Computed values

DFT-r2SCAN predicts that MgTi7Al8 (I4/mmm) has a calculated band gap of 0.00 eV.